{"formula": "CuSrGe3", "sg": "I4mm, tetragonal", "case": "compare: mixture", "xc": "BEEF-vdW", "energy of formation ΔEf at the BEEF-vdW level [eV atom⁻¹]": -0.301, "σ(ΔEf) over the BEEF-vdW ensemble [eV atom⁻¹]": 0.093, "ensemble spread of the energy of decomposition into competing phases [meV per atom]": 61, "ensemble probability of stability against decomposition into its competing phases [%]": 32}
{"formula": "TmKS2", "sg": "R-3m, rhombohedral", "xc": "GGA-PBEsol", "Hubbard-I promotion energy of an f electron into empty conduction states [eV]": 5.9}
{"formula": "Sr2MnSbO6", "sg": "I4/m", "case": "temperature: 300", "xc": "Boltzmann equation in the hybrid HSE06", "remark": "without scattering by spins", "HSE06-BTE ⟨κl⟩ at 300 K [W m-1 K-1]": 3.73, "HSE06-BTE phonon thermal conductivity at 300 K, minimised over all directions [W m-1 K-1]": 3.21, "ratio of maximum to minimum directional lattice thermal conductivity at 300 K from the Boltzmann transport equation with HSE06": 1.24}
{"formula": "CdBeSi2P4", "sg": "I-4, tetragonal", "case": "temperature: 300, mass of: Be, mass: 24.3", "xc": "Boltzmann equation in r2SCAN, with Be's mass set to 24.3", "share of κ_lat due to interband phonon tunnelling at 300 K (r2SCAN, Boltzmann equation, mass substitution on one element) [%]": 0.50, "4-phonon to total scattering rate ratio τ_4ph⁻¹/τ_tot⁻¹ for heat-carrying modes with one element's mass rescaled (phonon BTE, r2SCAN, 300 K) [%]": 5.6, "κ-weighted median phonon MFP at 300 K with mass substitution on one element (Boltzmann transport, r2SCAN meta-GGA) [nm]": 287.2, "κL along a at 300 K (BTE, r2SCAN, one element's mass modified) [W m-1 K-1]": 20.07, "κL along b at 300 K (r2SCAN, phonon BTE, modified mass for one element) [W m-1 K-1]": 20.07, "κL along c at 300 K (r2SCAN BTE, mass of one atomic species changed) [W m-1 K-1]": 18.92}